HSE predicts that a neutral Ir vacancy defect (site 3 of 3) in Mo2CrIr5 (Amm2) (32-atom cell, from the pure elements) (remark: doubtful: it includes the strain energy of another functional's geometry) has a formation energy of 3.89 eV.
GGA-PBEsol gives the (0 1 0) Fe5Zn surface (Cmmm) (17.8 Å film) a magnetic moment of 1.92 μB per atom.
HSE06+D3(BJ) predicts that Te substituting for Se (site 1 of 3) in Ge2SSe3 (Cm) (1 in 18) has a computed widest gap near the Fermi level of 1.936 eV and a computed gap between filled and empty levels of 1.936 eV.
HSE predicts that the (1 0 1) Cu2ZnBr4 surface (I-42m) (10.0 Å film) has a computed smallest direct gap of 3.284 eV.